DFT results

Tl4Ga4SSe7 [Pm], +3% biaxial strain in the (001) plane by rev-vdW-DF2 => energy relative to the unstrained cell 9.947 meV/atom, mean in-plane stress, positive in tension 1.868 GPa
ordered WS0.5Se1.5, two-dimensional (2D) nanosheet, uniaxially strained in-plane by +1.6%, normal to a shortest lattice vector, remaining dimensions unchanged by Stillinger-Weber (force field) => energy relative to the unstrained cell 3.114 meV/atom, uniaxial stress, positive in tension 2.012 N/m